pristine monoclinic ZrO2(-111), surface O atom (bonded to 2 Zr, and to Ti of the adsorbate; 0.1 Å above the adsorbate-free surface's top heavy atom) beside intact adsorbed Ti(NMe2)4, adsorbed at an areal density of 0.75/nm² by r2SCAN+rVV10 => distance from O to its nearest bonded Zr neighbour 2.09 Å, maximum O–Zr bond length 2.19 Å, oxygen–titanium bond distance to the adsorbate 2.06 Å